4H-SiC, (0001)-plane biaxial strain: +1.5% by r2SCAN meta-GGA -> energy relative to the unstrained cell 8.649 meV/atom, mean in-plane stress, positive in tension 8.734 GPa
BaH2 (Pnma), -1.2% uniaxial strain along [100] by optB88-vdW -> energy relative to the unstrained cell 0.339 meV/atom, uniaxial stress, positive in tension -0.492 GPa
ordered Sn0.25Si0.25Ge0.5 (P-4m2), (001)-plane biaxial strain: +2% by DFT (PBE) -> energy relative to the unstrained cell 6.380 meV/atom, mean in-plane stress, positive in tension 1.972 GPa
1T-HfSe2 (P-3m1), -1.5% biaxial strain in the (0001) plane by r2SCAN+rVV10 -> energy relative to the unstrained cell 5.620 meV/atom, mean in-plane stress, positive in tension -2.375 GPa
MnZnO3 (R32), -1.5% biaxial strain in the (0001) plane by PET-OMat-S (machine-learned potential) -> energy relative to the unstrained cell 4.613 meV/atom, mean in-plane stress, positive in tension -4.891 GPa
GeBi2S2Te2, sheet, +3.2% uniaxial strain in its plane, at right angles to a shortest lattice vector, other dimensions held by DFT (PBEsol) -> energy relative to the unstrained cell 5.282 meV/atom, uniaxial stress, positive in tension 2.455 N/m
Zr2CS MAX phase (P63/mmc), -1.2% biaxial strain in the (11-20) plane by PET-OMAD-S (machine-learned potential) -> energy relative to the unstrained cell 4.372 meV/atom, mean in-plane stress, positive in tension -3.921 GPa
Cs3ZnBr5 (I4/mcm), -3% biaxial strain in the (001) plane by DFT (PBEsol) -> energy relative to the unstrained cell 3.550 meV/atom, mean in-plane stress, positive in tension -0.496 GPa
Re2WMoO12 (rhenium tungsten molybdenum oxide) (P4mm), (001) biaxial strain, ε∥ = +1.6%, ε⊥ = 0 by DFT (PBEsol) (remark: doubtful: the cell's symmetry or starting geometry may have kept it from a lower structure) -> energy relative to the unstrained cell 13.07 meV/atom, mean in-plane stress, positive in tension 8.817 GPa
Pb2Sn4SSe5 (Cm), ε = -1.5% along [001], all other strain components zero by DFT (PBE) -> energy relative to the unstrained cell 1.009 meV/atom, uniaxial stress, positive in tension -0.807 GPa
B1 YN, (001) biaxial strain, ε∥ = +1.6%, ε⊥ = 0 by DFT-LDA -> energy relative to the unstrained cell 9.560 meV/atom, mean in-plane stress, positive in tension 6.581 GPa
HfTiSi2O8 (I-4m2), (001)-plane biaxial strain: +2.4% by DFT (PBE) (remark: doubtful) -> energy relative to the unstrained cell 11.42 meV/atom
PtNi7Si8 (platinum nickel silicide) (Cm), uniaxial [010] strain of +1.5% by GFN1-xTB (tight binding) (remark: doubtful: it relaxed to a cell whose proportions differ from the given one's by over 8%) -> energy relative to the unstrained cell 0.660 meV/atom, uniaxial stress, positive in tension 0.556 GPa
Ta2O5 (tantalum oxide) (Pmmn), (001)-plane biaxial strain: -1% by CHGNet 0.3.0 (machine-learned potential) -> energy relative to the unstrained cell 4.165 meV/atom, mean in-plane stress, positive in tension -4.212 GPa
ordered MoS0.5Se1.5 (P3m1), (0001)-plane biaxial strain: -0.75% by SevenNet-0+D3(BJ) (machine-learned potential) -> energy relative to the unstrained cell 1.556 meV/atom, mean in-plane stress, positive in tension -1.718 GPa
h-BN (P6_3/mmc), (0001)-plane biaxial strain: +1% by rVV10 -> energy relative to the unstrained cell 5.756 meV/atom, mean in-plane stress, positive in tension 9.841 GPa
kalsilite (KAlSiO4) (P6_3), (0001)-plane biaxial strain: +2% by DFT (PBE) -> energy relative to the unstrained cell 4.006 meV/atom, mean in-plane stress, positive in tension 2.028 GPa
MgZn2O3 (I-4m2), +2.4% biaxial strain in the (001) plane, other dimensions held by SevenNet-l3i5 (machine-learned potential) -> energy relative to the unstrained cell 11.24 meV/atom, mean in-plane stress, positive in tension 5.782 GPa
orthorhombic CaCl2 (Pnnm), (100)-plane biaxial strain: +2% by MACE-MPA-0 (machine-learned potential) (remark: doubtful) -> energy relative to the unstrained cell 2.832 meV/atom, mean in-plane stress, positive in tension 0.743 GPa
In2GaSb3 (indium gallium antimonide) (P3m1), uniaxial [0001] strain of -1% by SevenNet-l3i5 (machine-learned potential) -> energy relative to the unstrained cell 0.456 meV/atom, uniaxial stress, positive in tension -0.416 GPa
rutile GeO2 (P4_2/mnm), uniaxial [001] strain of -1.5% by rigid-ion Morse (force field) -> energy relative to the unstrained cell 3.217 meV/atom, uniaxial stress, positive in tension -7.396 GPa
ordered PbSe0.25Te0.75 (R-3m), (0001)-plane biaxial strain: -1.2% by CHGNet 0.3.0 (machine-learned potential) -> energy relative to the unstrained cell 0.539 meV/atom, mean in-plane stress, positive in tension -0.216 GPa
KLaRuO4 (potassium lanthanum ruthenium oxide) (I4mm), (001)-plane biaxial strain: +1.5% by SevenNet-0 (machine-learned potential) -> energy relative to the unstrained cell 2.761 meV/atom, mean in-plane stress, positive in tension 1.982 GPa
Zn2InAlO5 (P63/mmc), -1% biaxial strain in the (0001) plane by r2SCAN meta-GGA -> energy relative to the unstrained cell 2.126 meV/atom, mean in-plane stress, positive in tension -3.051 GPa